[r2SCAN] Mo3Te4 (R-3), at 300 K: frequency below which heat is carried in 100 nm grains (50%) = 31 cm-1, frequency below which heat is carried in 100 nm grains (90%) = 58 cm-1
[HSE06 with spin–orbit coupling] C7H6CuIN4 (C2), electrons (remark: The electrons are so heavy that they may hop rather than move in bands, which the calculation assumes): Seebeck coefficient at 600 K (doping 1e+18 per cm³) = -785 μV/K, Seebeck coefficient at 600 K (doping 1e+19 per cm³) = -586 μV/K, Seebeck coefficient at 600 K (doping 1e+20 per cm³) = -387 μV/K, Seebeck coefficient at 600 K (doping 1e+21 per cm³) = -180 μV/K